WC predicts that a Ga3Mg(111) slab [Pm-3m] (film 4.8 angstroms in thickness) (remark: doubtful: it includes the strain energy of another functional's geometry) has a surface energy of 0.60 J/m2. DFT-LDA predicts that an Al3CuNi2(110) slab [P4/mmm] (film 4.1 angstroms in thickness) (remark: doubtful: it includes the strain energy of another functional's geometry) has a surface energy of 1.80 J/m2. HSE06 hybrid DFT predicts that a CHf4N3(10-10) slab [P-3m1] (film 10.9 angstroms in thickness) (remark: doubtful: it includes the strain energy of another functional's geometry) has a surface energy of 2.42 J/m2. HSE06 hybrid DFT gives an ordered Mg0.5Cd0.5Te(010) slab [C2/m] (film 8.4 angstroms in thickness) (remark: doubtful: it includes the strain energy of another functional's geometry) a surface energy of 0.34 J/m2. optB88-vdW predicts that the (001) surface of KGaSe2 [C2/c] (10.7 Å film) (remark: doubtful: it includes the strain energy of another functional's geometry) has a surface energy of 0.43 J/m2. HSE06 hybrid DFT gives the (110) surface of Ir3Zn7 [C2/m] (14.7 Å film) (remark: doubtful: it includes the strain energy of another functional's geometry) a surface energy of 1.56 J/m2. SevenNet-0 (machine-learned potential) predicts that a C2NTaZr2(11-20) slab [P3m1] (film 4.8 angstroms in thickness) has a surface energy of 2.62 J/m2. r2SCAN+SOC gives a Cu2Pd3W(110) slab [P4/mmm] (film 7.8 angstroms in thickness) (remark: doubtful: it includes the strain energy of another functional's geometry) a surface energy of 2.05 J/m2. HSE06 hybrid DFT gives an Ag3CoCu2(11-20) slab [P3m1] (film 4.1 angstroms in thickness) (remark: doubtful: it includes the strain energy of another functional's geometry) a surface energy of 1.06 J/m2. r2SCAN meta-GGA predicts that a Mo8NbTa2(001) slab [C2/m] (film 20.5 angstroms in thickness) has a surface energy of 3.47 J/m2. HSE06 hybrid DFT gives a Pb3SeSn2Te4(100) slab [I4/mmm] (film 4.5 angstroms in thickness) (remark: doubtful: it includes the strain energy of another functional's geometry) a surface energy of 0.15 J/m2. DFT-LDA predicts that a Cs2F6Pb(10-10) slab [P-3m1] (film 11.1 angstroms in thickness) (remark: doubtful: it includes the strain energy of another functional's geometry) has a surface energy of 0.23 J/m2. HSE06 hybrid DFT predicts that the (110) surface of CuSnSb2 [I-42d] (10.9 Å film) (remark: doubtful: it includes the strain energy of another functional's geometry) has a surface energy of 0.48 J/m2. GGA-PBEsol predicts that a BTeZr2(11-20) slab [P63/mmc] (film 3.6 angstroms in thickness) has a surface energy of 1.63 J/m2. HSE06 hybrid DFT gives the (11-20) surface of AgMnSe2 [R3m] (7.3 Å film) (remark: not the ground state; doubtful: it includes the strain energy of another functional's geometry) a surface energy of 0.26 J/m2. GAM predicts that an Ag2Ga2Zn3(001) slab [C2/m] (film 6.5 angstroms in thickness) (remark: doubtful: it includes the strain energy of another functional's geometry) has a surface energy of 0.61 J/m2. GGA-PBEsol predicts that a Ca4Mg(100) slab [I4/m] (film 9.6 angstroms in thickness) has a surface energy of 0.61 J/m2. HSE06 hybrid DFT gives the (110) surface of SrAg2GeS4 [Pmn21] (10.6 Å film) a surface energy of 0.23 J/m2. BEEF-vdW gives an Al2Co3Ti(010) slab [Cmmm] (film 18.3 angstroms in thickness) (remark: doubtful: it includes the strain energy of another functional's geometry) a surface energy of 2.19 J/m2. MS0 predicts that a Br4I2Rb2Ti(010) slab [C2/m] (film 15.0 angstroms in thickness) (remark: doubtful: it includes the strain energy of another functional's geometry) has a surface energy of 0.08 J/m2. HSE06 hybrid DFT predicts that an AlAsB2P2(100) slab [I-4m2] (film 3.4 angstroms in thickness) (remark: doubtful: it includes the strain energy of another functional's geometry) has a surface energy of 0.78 J/m2. optB88-vdW gives the (001) surface of SrBiAs [Cmcm] (10.8 Å film) (remark: doubtful: it includes the strain energy of another functional's geometry) a surface energy of 0.54 J/m2. WC gives a BaGa3(10-11) slab [P63/mmc] (film 14.5 angstroms in thickness) (remark: doubtful: it includes the strain energy of another functional's geometry) a surface energy of 0.65 J/m2. WC predicts that a NNbO3Zr(100) slab [P21] (film 5.0 angstroms in thickness) (remark: doubtful: it includes the strain energy of another functional's geometry) has a surface energy of 1.23 J/m2.